Calculated properties

When substitutional fluorine on the selenium site (FSe) in sphalerite zinc monoselenide is calculated with hybrid DFT (HSE06), the minimum F–Zn interatomic distance in charge state +1 is 2.02 angstrom, the displacement of F from the lattice site in charge state +1 is 0.63 angstrom, the minimum F–Zn interatomic distance in charge state -1 is 1.99 angstrom and the displacement of F from the lattice site in charge state -1 is 1.09 angstrom.